Computed values

crystal; symmetry; functional; result
tetragonal TiAl; P4/mmm, No. 123; HSE06; average DOS within approximately ±0.2 eV of the Fermi level 0.514 states/eV per atom
rhombohedral PbSi₃CGe₃; R3m, No. 160; MS-PBEl; average DOS within approximately ±0.2 eV of the Fermi level 0.038 states/eV per atom
tetragonal CrAu₂Pd; P4/mmm, No. 123; r2SCAN; "average DOS within approximately ±0.2 eV of the Fermi level 0.572 states/eV per atom; mean Fermi velocity ⟨v_F⟩ 4.088 10⁵ m/s; degree of spin polarisation around E_F 76.70 %; highest spin magnetic moment among all atomic sites 3.894 μB"
WMoSn; I4/mmm; HSE06; "average DOS within approximately ±0.2 eV of the Fermi level 0.224 states/eV per atom; polycrystalline shear modulus in the Voigt-Reuss-Hill approximation 107.9 GPa; VRH Young's modulus 269.9 GPa; C11 356.7 GPa; C12 88.07 GPa; C13 108.2 GPa"